We ran r²SCAN on monoclinic Sr2Cu2Ga3 [C2/m] and found that its main component Vzz of the EFG tensor at Sr is -4.03 ×10²¹ V/m², its EFG asymmetry parameter η at the Sr site is 0.38, its Sr quadrupolar coupling constant CQ (absolute value) is 29.7 MHz, its highest nuclear quadrupole resonance frequency of strontium is 4.90 MHz, its main component Vzz of the EFG tensor at Cu is 5.08 ×10²¹ V/m² and its EFG asymmetry parameter η at the Cu site is 0.39.
We ran r²SCAN on tetragonal Ti2Ni2Ag [P4/mbm] and found that its mean ε2 over 800–2500 nm (interband only, no Drude term) is 36.
When MnF4 [I41md] is calculated with r2SCAN+U, the magnetic moment is 0.60 μ_B/atom.
We ran r²SCAN on trigonal CuMgF6 [P312] and found that its average Bader volume per Cu atom is 6.3 Å^3, its average Bader volume per Mg atom is 4.7 Å^3 and its average Bader volume per F atom is 12.7 Å^3.
We ran r²SCAN on tetragonal Cu3Ag [P4/nmm] and found that its Im ε_inter at ħω = 0.5 eV is 18, its Im ε_inter at ħω = 0.75 eV is 15, its Im ε_inter at ħω = 1 eV is 5.6, its Im ε_inter at ħω = 1.25 eV is 2.5, its Im ε_inter at ħω = 1.5 eV is 1.6 and its Im ε_inter at ħω = 2 eV is 6.0.
When monoclinic Y5O4F7 [C2] is calculated with r²SCAN, the enthalpy of formation is -4.27 eV per atom.
We ran r2SCAN + spin-orbit coupling on triclinic La2W2O9 [P-1] and found that its r2SCAN gap with SOC is 3.44 eV.
We ran HSE on tetragonal NdSe2 (neodymium diselenide) [P4/nmm] (remark: 4f levels left out) and found that its calculated energy band gap is 0.00 eV.
We ran r2SCAN+rVV10 on TlAlSnTe3 [Cmcm] and found that its mean Bader effective charge QB of Tl is 0.48 e, its mean Bader effective charge QB of Al is 1.90 e, its mean Bader effective charge QB of Sn is 0.73 e and its mean Bader effective charge QB of Te is -1.04 e.
When monoclinic Sc3Zn2Al4 [C2/m] is calculated with r²SCAN, the small-sphere absorption in water over the 400–700 nm range is 16 μm²/μm³ and the small-sphere absorption in water over the 700–1350 nm range is 5.8 μm²/μm³.
We ran r²SCAN on orthorhombic LaRuGa4 [Cmcm] and found that its volume per atom is 19.1 Å3/atom.
When orthorhombic CsRb2BO3 [Pmmn] is calculated with r²SCAN, the formation energy relative to the convex hull is 18 meV per atom, the E_coh per atom is 4.44 eV per atom and the mass density is 4.21 g/cm^3.